DFT results

| Crystal | System | Functional | Remark | Fermi-referenced Rh 3d5/2 XPS binding energy calibrated to a single measured peak [eV] | E$_B$(Rh 3d5/2) − E$_B$(substrate Rh 3d5/2) [eV] | Initial-state contribution to the Rh 3d5/2 core-level shift relative to the substrate peak [eV] | Final-state contribution to the Rh 3d5/2 core-level shift relative to the substrate peak [eV] |
|---|---|---|---|---|---|---|---|
| clean Rh(111) | surface Rh atom (bonded to 9 Rh, and to Cl and Al of the adsorbate; 0.1 Å above the adsorbate-free surface's top heavy atom) beside reacted AlMe2Cl (split into CH3AlCl (on Rh) and CH3 (on Rh)), at a coverage of 1.01/nm² | r²SCAN ΔSCF on r²SCAN+rVV10 geometries | its lab check passed, but had no case like this; other products may be lower | 307.01 | -0.21 | -0.31 | 0.10 |